Simulation summary

## C2Cl3O2Pt2 [Cm], compare: mixture
PBEsol against the same mixture results
E(compound) − E(competing-phase mixture) in PBEsol: 107 meV per atom

## LuThBi [I4/mmm]
r2SCAN+rVV10 results
crystallographic density Dx: 11.68 g cm⁻³
cohesive energy Ec: 5.07 eV/atom
N(EF): 0.714 per eV per atom

## F6KPdRh [P4mm]
hybrid DFT (HSE06) results
formation energy from the elements: -1.84 eV/atom

## Br6Cs2InSc [Fm-3m]
r2SCAN+rVV10 results
net magnetization: 0.00 Bohr magnetons per atom